Computed values

Task: estimate the PBEsol ΔSCF on r2SCAN+rVV10 geometries result for a C atom (in a molecule with no bond to the surface; bonded to 3 H and C) of intact adsorbed Si(nPr)(OMe)3 on amorphous SiO2 with 4.1 OH per nm² (coverage 0.69 per nm²) (remark: its lab check passed, but had no case like this; one small patch, and a learned potential made the glass; the surface is metastable, as it has a lower form).
Answer: C 1s XPS peak position on a binding-energy scale zeroed at the adsorbate-free surface's vacuum level and calibrated with one measured line 289.42 eV